* monoclinic C₇H₅CuN₄S (P2₁/c): r²SCAN+rVV10 E_exfol 10.4 meV Å⁻², energy per atom required to isolate a layer from the bulk 7 meV/atom, monolayer E_vac − E_VBM 3.00 eV, monolayer EA 1.42 eV
* monoclinic Y₄Al₂O₉: r²SCAN formation energy from the elements -3.7 eV per atom
* tetragonal ErTiSi (101) surface (P4/nmm), Er-terminated, with Er beneath and, on the other side, Ti-terminated, with 2 Si beneath: r²SCAN surface energy averaged over both terminations 1.86 J/m2, mean direction-averaged surface stress (tensile positive) 0.6 N/m
* ordered inverse spinel dimagnesium titanate, Mg diffusion via vacancies, ion charge: 2, path: the easiest: r²SCAN on a learned potential's paths barrier height for migration 0.82 eV
* Ba2MgSi2O7 (P-421m), F on O's site, site 4e at 0.36 0.86 0.75, in the growth that favours it most: r²SCAN with HSE06 band edges formation energy E_f of the defect with charge +1 for a Fermi level at the top of the valence band -3.11 eV, formation energy E_f of the defect with charge -1 for a Fermi level at the top of the valence band 6.38 eV
* GaP0.625As0.375 (P63mc), random alloy: r²SCAN average Ga–P nearest-neighbor distance 2.37 angstrom, average Ga–As nearest-neighbor distance 2.44 angstrom
* orthorhombic NaTl₂F₃ (Immm): r²SCAN+rVV10 monolayer thickness between outermost atomic centers 4.13 angstrom, interlayer d-spacing of the bulk 6.13 angstrom, distance of closest approach between atoms of different layers 3.17 angstrom
* tetragonal BeGeSb₂ (101) surface (I-42d), terminated by half a plane of Sb, with Be beneath, from the bulk band edges: HSE ionisation energy 4.4 eV
* triclinic CuTiPSe₅ (P-1), Al at the Ti position, atomic position 2i: 0.23, 0.5, 0.5: r²SCAN+rVV10 with HSE06 band edges (remark: further charges may be stable) transition level ε(0/−) measured from the VBM 0.26 eV, transition level ε(0/−) measured down from the CBM 0.67 eV
* trigonal ScAlTeO₆ (P-31c), Al vacancy: r²SCAN with HSE06 band edges (remark: further charges may be stable) transition level ε(2+/+) measured from the VBM 1.13 eV, transition level ε(2+/+) measured down from the CBM 4.16 eV, transition level ε(+/−) measured from the VBM 1.43 eV, transition level ε(+/−) measured down from the CBM 3.86 eV, transition level ε(2−/3−) measured from the VBM 2.03 eV, transition level ε(2−/3−) measured down from the CBM 3.26 eV
* monoclinic ZrO2 (P21/c), Hf on Zr's site next to a vacancy of O: HSE binding energy for Fermi level at the host's own trapped hole's level (> 0 is attractive) 0.01 eV, binding energy for E_F = E_v + E_g/2 (> 0 is attractive) 0.01 eV, binding energy for n-type limit, E_F = E_c (> 0 is attractive) -0.04 eV, binding energy for neutral defects (> 0 is attractive) -0.03 eV
* orthorhombic BaSbO₂Cl (Cmcm), O vacancy: r²SCAN with HSE06 band edges (remark: further charges may be stable) transition level ε(2+/0) measured from the VBM 1.53 eV, transition level ε(2+/0) measured down from the CBM 2.45 eV, transition level ε(0/−) measured from the VBM 3.41 eV, transition level ε(0/−) measured down from the CBM 0.57 eV, transition level ε(−/2−) measured from the VBM 3.86 eV, transition level ε(−/2−) measured down from the CBM 0.12 eV